PBEsol gives ordered FeSe₀.₅Te₀.₅ (space group Pmmn, No. 59) (-1.6% uniaxial strain along [001]) a volume per atom of 16 Å³/atom. LDA gives AuBr (space group P42/ncm) (-2.4% biaxial strain in the (001) plane) a computed bandgap of 1.2 eV. HSE06@PBE gives CaCO3 (space group Pnma) (+2.4% biaxial strain in the (001) plane) a computed minimum direct band gap of 7.087 eV. rev-vdW-DF2 predicts that WMo₂ReS₈ (space group Pmm2, No. 25) has a volume per atom of 18 Å³/atom.